Simulation summary

According to r2SCAN meta-GGA, K₂ZnGeO₄ (I4̄, no. 82) has a ρ_calc of 3.84 g/cm3, an energy relative to competing phases of -23 meV/atom and an E_coh of 4.18 eV/atom.
At the r2SCAN meta-GGA level, rhombohedral LaAlO₃ shows a net spin moment of 0.00 μB/atom.
According to r2SCAN, of the electrons alone, at long wavelengths, KHg(CN)₂I (Cmcm, no. 63) has a linear birefringence of 0.152 and a refractive index of 1.839.
According to r2SCAN meta-GGA, MnHfN₂ (I4₁/amd, no. 141) has a formation enthalpy of -1.33 eV/atom.
According to r2SCAN+rVV10, Bi₁₃O₂₀ (R3, no. 146) has a net spin moment of 0.00 μB/atom.
At the r2SCAN meta-GGA level, LaY₆Ni (P3̄m1, no. 164) shows a V/N of 31.4 Å³ per atom.
According to r2SCAN meta-GGA, stannite Cu₂CdGeTe₄ has a net spin moment of 0.00 μB/atom.
In experiments on TaO2F (Pm-3m), the optical gap is 4.1 eV (powder, diffuse reflectance). At the HSE06 hybrid DFT level, TaO₂F (Pmma, no. 51) shows a calculated minimum direct band gap of 4.39 eV.
At the HSE06 hybrid DFT level, Ag₂CuAsS₄ (Pc, no. 7) shows a calculated E_gap of 1.35 eV.
According to r2SCAN+rVV10, NHF₆ (R3m, no. 160) has a ρ_calc of 2.20 g/cm3 and an E_coh of 2.27 eV/atom.
According to r2SCAN meta-GGA, Li₂Pd₃ (R3̄m, no. 166) has a formation enthalpy of -0.33 eV/atom.
At the r2SCAN+rVV10 level, Zn₂AlSbTe₂ (Imm2, no. 44) shows a V/N of 28.5 Å³ per atom.